Simulation summary

Calculations on Mo4CuGeC2 [P-6m2] with hybrid DFT (HSE06) yield a computed band gap of 0.00 eV.